DFT results

ScInTe3 (Cmc2_1, #36) / a calculation of effective masses (r²SCAN on HSE06+D3's structure, without spin-orbit coupling) / electron mass in the lightest direction: 0.21 mₑ / density-of-states mass of the electrons: 2.27 mₑ / electrons' distance to the next band at their edge: 0.00 eV / electrons' least distance to the next band, among the states near their edge: 0.00 eV / distance from the electrons' edge to the other spin's: 0.00 eV / mean hole mass: 0.46 mₑ
BaPb3Te4 (Cmmm) / r²SCAN+rVV10 / electron mass in the lightest direction: 0.13 mₑ / electron mass in the heaviest direction: 0.57 mₑ / electrons' distance to the next band at their edge: 0.14 eV / electrons' least distance to the next band, among the states near their edge: 0.06 eV / distance from the electrons' edge to the other spin's: 0.00 eV / hole mass in the lightest direction: 0.45 mₑ
Mg2Te3O8 (C2/c) / r2SCAN / electron mass in the lightest direction: 1.44 mₑ / electron mass in the heaviest direction: 5.56 mₑ / electrons' distance to the next band at their edge: 0.14 eV / electrons' least distance to the next band, among the states near their edge: 0.00 eV / distance from the electrons' edge to the other spin's: 0.00 eV / hole mass in the lightest direction: 0.82 mₑ
CuPt-ordered GaAs0.5P0.5 / r2SCAN / electron mass in the lightest direction: 0.15 mₑ / electron mass in the heaviest direction: 0.27 mₑ / electrons' distance to the next band at their edge: 0.22 eV / electrons' least distance to the next band, among the states near their edge: 0.18 eV / distance from the electrons' edge to the other spin's: 0.00 eV / hole mass in the lightest direction: 0.27 mₑ